Simulation summary

Q: What does r2SCAN give for Ga₄La₃Sc₂ [C2/m]?
A: The number of electrons in occupied 4s states per Ga atom is 1.2, the barycentre of the filled part of the Ga 4s band referenced to the Fermi energy is -5.91 eV, the number of electrons in occupied 4p states per Ga atom is 2.4 and the barycentre of the filled part of the Ga 4p band referenced to the Fermi energy is -1.40 eV.

Task: estimate the r2SCAN result for Ga₃IrSr₄ [Pmm2].
Answer: real part of the relative permittivity at 633 nm 0.05 and imaginary part of the relative permittivity at 633 nm 12

Task: estimate the r2SCAN+U result for Ba₂CaCu₂O₈Tl₂ [I4/mmm].
Answer: number of electrons in occupied 3d states per Cu atom 9.2, band center ε_3d − E_VBM of occupied Cu states -4.04 eV, number of electrons in occupied 2p states per O atom 5.1 and band center ε_2p − E_VBM of occupied O states -3.07 eV

Q: What does r2SCAN+rVV10 shifted to the HSE06 gap give for CeCl₆K₂ [C2/m]?
A: The direct optical absorption onset E_onset at 1 μm⁻¹ is 3.56 eV, the theoretical blueshift of the absorption onset from the bandgap is 0.20 eV, the direct optical absorption onset E_onset at 10 μm⁻¹ is 3.65 eV, the 589 nm absorption coefficient due to k-conserving transitions is 0.00 per μm and the theoretical maximum power conversion efficiency of a 0.5 μm thick solar cell from direct absorption is 1.0 %.

Q: What does r2SCAN give for HgIn₃Ir [Pm-3m]?
A: The volume per atom is 27.6 Å³ per atom.

Q: What does r2SCAN give for Ga₂NV₄ [I4₁/amd]?
A: The optical reflectivity R at 450 nm is 48 %, the optical reflectivity R at 550 nm is 55 %, the optical reflectivity R at 633 nm is 57 % and the optical reflectivity R at 650 nm is 57 %.

Q: What does r2SCAN give for Y5Ga6 [Cmmm]?
A: The log-log slope of magnetic moment versus volume is -1.06 and the modulus of hydrostatic compression is 73.6 GPa.

Task: estimate the r2SCAN result for Br₆Hg₂KLi [R-3].
Answer: band gap E_g neglecting spin-orbit coupling (r2SCAN) 2.75 eV

Task: estimate the r2SCAN result for CoMgSc₃ [P2₁/m].
Answer: average Bader volume of Sc 17.4 Å^3, average Bader volume of Mg 31.0 Å^3 and average Bader volume of Co 24.7 Å^3

Task: estimate the r2SCAN result for MoFe2Pt5 [Pbam].
Answer: net magnetization 0.00 μB per atom

Task: estimate the r2SCAN result for Al₂F₇Rb [P2/m].
Answer: splitting of the top two valence bands 0.00 eV

Task: estimate the r2SCAN+rVV10 result for C30H26CuN4O4 [P-1].
Answer: effective density of states in the valence band at room temperature 5.8e+20 cm^-3, E(VB) − E(VB−1) in the spin channel of the valence-band maximum 0.31 eV and absolute energy difference between the majority- and minority-spin VBMs 0.28 eV

Task: estimate the r2SCAN result for Al₂AuNi [P4/mmm].
Answer: absolute value of the nuclear quadrupole coupling constant of aluminum 1.67 MHz and highest-frequency Al NQR line 0.500 MHz

Q: What does r2SCAN give for MgAl [P4/mmm]?
A: The Drude plasma frequency is 9.49 eV, the root mean square (RMS) electron velocity on the Fermi surface is 13.2 ×10⁵ m/s, the ρ_0λ product is 7.45 ×10⁻¹⁶ Ω m², the min. plasma freq. is 8.88 eV, the maximum plasma energy ħω_p is 9.78 eV and the ρλ along the most favorable axis is 7.09 ×10⁻¹⁶ Ω m².

Task: estimate the r2SCAN result for Ge₆HfMn₆ [P6/mmm].
Answer: elastic modulus c11 299 GPa, elastic modulus c12 68.7 GPa, elastic modulus c13 62.6 GPa, elastic modulus c33 338 GPa and elastic modulus c44 81.0 GPa

Task: estimate the r2SCAN+U result for Ba₃O₂₄P₆V₄ [P2₁].
Answer: effective mass of electrons at an angle of 5° to the normal of the ab plane 23 m₀